Computed values

compound & case & method & W-N distance (breaking bond) [Å] & MBO(W–N) for the breaking bond & Si-H distance (breaking bond) [Å] & MBO(Si–H) for the breaking bond & distance between the W and H atoms of the bond being made [Å] & Mayer bond index for the forming W-H bond \\
\hline
the transition state of the gas-phase ligand exchange W((CH3)3CN)2(N(CH3)2)2 + Si2H6 → WH((CH3)3CN)2(N(CH3)2) + CH3N(CH3)SiH2SiH3 & singlet path & ωB97X-D3(BJ) & 2.14 & 0.58 & 1.63 & 0.52 & 2.02 & 0.38 \\